Computed values

HSE06 with spin–orbit coupling run on AgAsO3 (space group C2/m), conduction electrons finished: thermopower at 300 K for a doping level of 1e+18 cm⁻³ = -343 μV K⁻¹, thermopower at 300 K for a doping level of 1e+19 cm⁻³ = -159 μV K⁻¹, thermopower at 300 K for a doping level of 1e+20 cm⁻³ = -44 μV K⁻¹
r²SCAN with spin–orbit coupling run on strontium indate (SrIn2O4) (space group Pnma), holes finished: thermopower at 300 K for a doping level of 1e+18 cm⁻³ = 797 μV K⁻¹, thermopower at 300 K for a doping level of 1e+19 cm⁻³ = 599 μV K⁻¹, thermopower at 300 K for a doping level of 1e+20 cm⁻³ = 401 μV K⁻¹, thermopower at 300 K for a doping level of 1e+21 cm⁻³ = 203 μV K⁻¹